[r²SCAN] Hf3Ge2 [#127], (110)-oriented surface, terminated by Hf over 2 Hf: vacuum work function = 4.06 eV
[r²SCAN] Sc2RuAu [#123], (101)-oriented surface, terminated by Ru over Sc: vacuum work function = 3.72 eV
[r²SCAN] LaPt2In7 [#139], (101)-oriented surface, terminated by In over In and In: vacuum work function = 3.94 eV
[r²SCAN] Mg3MnNi2 [#227], (110)-oriented surface, terminated by 2 Mg over Mn and Ni: vacuum work function = 3.43 eV
[r2SCAN+rVV10] ScTeSe4 [#12], (100)-oriented surface, terminated by Se over Se and ScTe: vacuum work function = 6.15 eV
[r²SCAN] pyrite CuTe2, (110)-oriented surface, terminated by CuTe over Te: vacuum work function = 5.06 eV
[r²SCAN] Mg4CuGa [I422], (101) surface, ending in Mg over Ga: vacuum work function = 3.80 eV
[r²SCAN] LaTaGe3 [#194], (10-11)-oriented surface, terminated by 2 Ge over Ta: vacuum work function = 4.77 eV
[r²SCAN] VMnNiPt [#47], (100)-oriented surface, terminated by VPt over MnNi: vacuum work function = 4.48 eV
[r²SCAN] epsilon-Cu3Sn [Cmcm], (130) surface, ending in Cu (out of Cu3Sn) over half a plane of Cu2Sn2, half a plane of Cu, 2 Cu (out of Cu3Sn), CuSn2 (out of Cu2Sn2) and Cu3Sn: vacuum work function = 4.45 eV
[r²SCAN] YAgSb2 [#129], (001)-oriented surface, terminated by 2 Sb over Y: vacuum work function = 5.13 eV
[r²SCAN] Ti2MoSn [#123], (100)-oriented surface, terminated by MoSn over 2 Ti: vacuum work function = 4.15 eV
[r²SCAN] ordered CuTe0.5S1.5 [#9], (110)-oriented surface, terminated by S over Te and CuS: vacuum work function = 5.06 eV
[r²SCAN] Ce2CrN3 [#71], (101)-oriented surface, terminated by Ce over N: vacuum work function = 2.09 eV
[r²SCAN] La3PdAl3Ge2 [#189], (11-20)-oriented surface, terminated by Al over 2 La: vacuum work function = 2.34 eV
[r²SCAN] Sr2RuIrO6 [#148], (0001)-oriented surface, terminated by Ir over SrO3: vacuum work function = 4.62 eV